Calculated properties

wurtzite AlN (space group P63mc), Pt on Al's site, charge -2, spin 1/2, about C1 symmetry, nucleus: N with 3 Al at 1.80 to 1.84 Å and 1 Pt at 2.06 Å, 2.06 Å from the atom with the most spin by r2SCAN on HSE06 geometries (remark: in a test radical the isotropic part was over 25% off the all-electron value) → isotropic ¹⁴N hyperfine coupling a 2.07 MHz, axial ¹⁴N hyperfine coupling b (A∥ = a + 2b) 4.69 MHz